Simulation summary

compound & case & functional & remark & nuclear quadrupole coupling constant C_Q of ⁶⁷Zn [MHz] & asymmetry ηQ of the quadrupole coupling tensor \\
\hline
Ga-Zn-O in the amorphous phase (Ga:Zn at. ratio 1:5) & Zn atom (bonded to 4 O; 3.88 Å from the defect) at an O vacancy holding one H (charge -1; as H on metal; the missing O was bonded to 1 Ga and 3 Zn; nearest metals Ga at 1.6 Å, Zn at 1.8 Å, Zn at 2.1 Å, Zn at 2.7 Å and Ga at 3.2 Å) & DFT-r2SCAN & such values missed their lab check; a learned potential made the glass; metals trap two of the electrons, and in HSE06 such forms are almost never as stable as charge +1 & 17.3 & 0.84 \\
Ga-Zn-O in the amorphous phase (Ga:Zn at. ratio 1:1) & Zn atom (bonded to 4 O; to 3 O without the defect; 3.39 Å from the defect) at interstitial H (charge +1; as a hydroxyl; nearest metals Zn at 2.3 Å, Ga at 2.6 Å, Ga at 2.6 Å, Zn at 2.6 Å and Zn at 2.7 Å) & DFT-r2SCAN & such values missed their lab check; a learned potential made the glass & 44.9 & 0.25 \\